Simulation summary

## Hf5ZrFeAs2 (Amm2, orthorhombic)
PBEsol results
E_f: -0.68 eV atom⁻¹